First-principles data

According to PET-OMat-S (machine-learned potential), Ti2Al3 [P4/m] has a bulk modulus of 106 GPa.
At the SevenNet-l3i5 (machine-learned potential) level, Sc5SnTe5 [C2/m] shows a bulk modulus of 45 GPa.
At the GFN1-xTB (tight binding) level, ordered In0.25Al0.75P0.75As0.25 [Pm] shows a bulk modulus of 67 GPa.
At the EAM (force field) level, CoNi2CuPt [C2] shows a bulk modulus of 189 GPa.
According to GGA-PBEsol, Au4CuGa [Cmmm] has a bulk modulus of 160 GPa.
According to SevenNet-l3i5 (machine-learned potential), BaSr3Pt4In8 [Cm] has a bulk modulus of 46 GPa.
According to PET-OMat-S (machine-learned potential), Fe9AlGa2 [Immm] has a bulk modulus of 114 GPa.
According to SOGGA, YRhZn3Cd [R3m] has a bulk modulus of 112 GPa.
At the GGA-PBEsol level, NbV5W4 [P4/mmm] shows a bulk modulus of 244 GPa.
At the PET-OMat-S (machine-learned potential) level, ordered Hf2Mo0.25W0.75Pb [I4/mmm] (remark: doubtful: it relaxed to a cell whose proportions differ from the given one's by over 8%) shows a bulk modulus of 90 GPa.
According to PET-OMat-S+D3(BJ) (machine-learned potential), ordered CdS0.5Te0.5 [I-42d] has a bulk modulus of 47 GPa.
At the MACE-MPA-0 (machine-learned potential) level, Pd6AuZn2 [Fmmm] shows a bulk modulus of 145 GPa.
At the HSE level, ordered Hf0.5Ti0.5Ni4 [P4/m] shows a bulk modulus of 195 GPa.
According to GGA-PBEsol, Sc3Zn7Ga2 [C2/m] has a bulk modulus of 92 GPa.
According to GGA-PBEsol, Ba3Pd2Cu2 [C2/m] has a bulk modulus of 37 GPa.
At the MACE-MPA-0 (machine-learned potential) level, Lu2BiO2 [I4/mmm] shows a bulk modulus of 77 GPa.